Compound & System & Functional & Remark & Result \\
\hline
interstitial O in a-InGaZnO$_4$ at a reduced density of 4.75 g/cm³ & at a site where it rests at charge 0 as a peroxide ion, with O bonded to Ga at 1.86 Å, and O bonded to Zn at 1.97 Å, In at 2.14 Å & HSE & a learned potential made the glass; not checked against measurements, and a related check on crystals missed; a single hole may be bound too weakly; one site in one model & effective U parameter (correlation energy) -0.73 eV \\
gaseous Fe(CO)2 & name: dicarbonyliron & ωB97M-V//ωB97X-D3(BJ) & a ground state's spin is unsure; spin-contaminated & negative-ion energy change on relaxing from the neutral's geometry -0.11 eV \\